Simulation summary

[HSE06 ΔSCF on r2SCAN+rVV10 geometries] (101)-oriented α-cristobalite SiO2 with a single-silanol surface concentration of 4.9 × 10¹⁴ cm⁻², O atom (in C3H9O4Si; bonded to C and Si; accepting an H bond from O) of the adsorbed product of the step O-SiMe2(OMe)* + O3 → O-SiMe(OMe)(OOOMe)* (earlier: SiMe2(OMe)2 binds at O-H and loses OMe as MeOH), areal coverage of 0.61 per square nanometer (remark: its lab check passed, but had no case like this; the product may have lower forms): O 1s core ionization energy (relative to the vacuum level of the surface with no adsorbate, calibrated using one experimental peak) = 538.54 eV, O 1s relative binding energy (substrate line set to zero) = 0.58 eV
[r2SCAN ΔSCF on r2SCAN+rVV10 geometries] surface-hydroxylated m-HfO2(001) (7.6 OH_br/nm²), O atom (in Cl2HHfO; bonded to H and Hf, and to Hf of the surface) of the adsorbed product of the step O-HfCl3* + H2O → O-HfCl2(OH)* + HCl (earlier: HfCl4 binds at O-H and loses Cl as HCl), areal coverage of 0.95 per square nanometer (remark: its lab check passed, but had no case like this; the product may have lower forms): O 1s core ionization energy (relative to the vacuum level of the surface with no adsorbate, calibrated using one experimental peak) = 537.23 eV, O 1s relative binding energy (substrate line set to zero) = 1.93 eV, initial-state contribution to the O 1s core-level shift relative to the substrate peak = 0.73 eV, O 1s core-level shift from the substrate line (final-state part only) = 1.20 eV